First-principles data

Crystal  Symmetry  System  Method  Remark  Electronic density of states near the Fermi level (within about 0.4 eV) [states/eV per atom]
TaNbC  P3m1  -  WC  -  0.387
NbSiC2  P-4m2  -  PBEsol  doubtful  0.570
beta-tin silicon  I41/amd  Ga_Si center, 1 in every 32 substituted  rVV10  -  0.367
TaMoS4  P-6m2  As_S center (next to 3 Mo), 1 in every 36 substituted  PBE+D3(BJ)  doubtful  0.395